InAl3P2Sb2 (space group C2); PET-OMAD-S (machine-learned potential); vt (polycrystal) 2.737 km/s; Debye temperature from elastic constants 308.9 K
tetragonal FeMn3(100) slab (space group I4/mmm), 3.5 Å thick layer; DFT-r2SCAN; mean density of states in a window of roughly ±0.2 eV centred on EF 0.782 states/eV per atom; spin polarization near the Fermi level -31.67 %; maximum site-projected spin moment 3.886 μ_B
rhombohedral Sn2Pd4ScMg (space group R-3m), neutral point defect V_{Sn}, supercell of 32 atoms; rev-vdW-DF2; mean density of states in a window of roughly ±0.4 eV centred on EF 0.436 states/eV per atom
L21 Co2FeGe, point defect Pd_{Fe}, substituted fraction x = 1/8; MACE-MPA-0 (machine-learned potential); substitution energy 0.51 eV
tetragonal Co2CrW (space group P4/mmm), neutral point defect V_{Cr}, 32-atom cell, μi = μi(pure element); PET-OMat-S (machine-learned potential); energy of formation 1.97 eV
tetragonal RuZr4 (space group I4/m), neutral point defect Ru_{Zr}, supercell of 25 atoms; r2SCAN+rVV10; mean density of states in a window of roughly ±0.4 eV centred on EF 0.940 states/eV per atom
tetragonal SnZr2(101) slab (space group I4/mcm), 10.9 Å thick layer; DFT-PBEsol; calculated electronic band gap 0.00 eV
triclinic FeW3S4 (space group P-1); MACE-MPA-0 (machine-learned potential); modulus of rigidity (Hill average) 45.81 GPa; E_Hill 120.1 GPa; highest zone-center phonon frequency of the computed cell 372.5 cm⁻¹; VRH Poisson's ratio 0.311; longitudinal wave velocity of the polycrystalline aggregate 4.261 km/s; vt (polycrystal) 2.231 km/s
triclinic Ta2Bi4O11 (space group P-1), point defect S_{O} (site 4 of 11), substituted fraction x = 1/22; r2SCAN+D3(BJ); substitution energy 2.73 eV
hexagonal AlAuNiZr (space group P-6m2), neutral point defect Au_{Al}, supercell of 32 atoms; DFT-PBEsol; mean density of states in a window of roughly ±0.4 eV centred on EF 0.506 states/eV per atom
monoclinic TiRbSe2(001) slab (space group C2/c), 11.0 Å thick layer; DFT-PBEsol; γ_surf 0.66 J m⁻²
TiVFeCo (space group F-43m); SevenNet-0 (machine-learned potential); lowest optical-branch frequency at the BZ center (negative for an imaginary mode) 63.68 cm⁻¹